Compound	Case	Method	Mn–O(carboxy) WBI	WBI of the Mn–O(hydroxide) bond	Lowest Mn–O(H2O) WBI	WBI_max(Mn–OH₂)
[Mn(C6H5O7)(OH)(H2O)4]²⁻(aq)	distorted octahedral, sextet, ligand bound by 1 carboxyl O, protonated at alcohol O; ligand, in any protonation state: citrate	ωB97M-V/SMD//B3LYP-D4 with no outer waters	0.18	0.28	0.08	0.15